1. the gas-phase dissociative electron attachment e⁻ + C(OH) → C⁻ + OH: PBE0-D3(BJ)//ωB97X-D3(BJ) (remark: not checked against measurements) thermochemical reaction threshold ΔE(0 K) 4.23 eV
2. the gas-phase dissociative electron attachment e⁻ + AlH2(OiPr) → AlH(OiPr)⁻ + H: ωB97M-V//ωB97X-D3(BJ) (remark: not checked against measurements) thermochemical reaction threshold ΔE(0 K) 2.40 eV
3. gas-phase dissociative electron attachment e⁻ + W(CO)5(NCMe) → W(CO)4(NCMe)⁻ + CO, NCMe: acetonitrile: PBE0-D3(BJ)//ωB97X-D3(BJ) (remark: not checked against measurements) thermochemical reaction threshold ΔE(0 K) 0.57 eV
4. the gas-phase ion-pair formation e⁻ + Mg(NMe2)(OH) → Mg(OH)⁺ + NMe2⁻ + e⁻: PBE0-D3(BJ)//ωB97X-D3(BJ) (remark: not checked against measurements) thermochemical reaction threshold ΔE(0 K) 9.78 eV
5. gas-phase dissociative ionization e⁻ + Mg(OEt)2 → Mg(OEt)⁺ + OEt + 2 e⁻: r2SCAN-D4//ωB97X-D3(BJ) (remark: not checked against measurements; a structure keeps a stray imaginary mode) thermochemical reaction threshold ΔE(0 K) 11.06 eV
6. gas-phase dissociative ionization e⁻ + MgH(iPr) → MgH + iPr⁺ + 2 e⁻: r2SCAN-D4//ωB97X-D3(BJ) (remark: not checked against measurements) thermochemical reaction threshold ΔE(0 K) 9.25 eV
7. O⁻ production by DEA to gas-phase P(O)H₂ with PH₂ as the neutral fragment: CCSD(T)//ωB97X-D3(BJ) (remark: not checked against measurements) thermochemical reaction threshold ΔE(0 K) 3.17 eV
8. dissociative electron attachment to gas-phase C₂F₅ producing CF₃⁻ and CF₂, parent molecule: pentafluoroethyl radical: PBE0-D3(BJ)//ωB97X-D3(BJ) (remark: not checked against measurements) thermochemical reaction threshold ΔE(0 K) 1.08 eV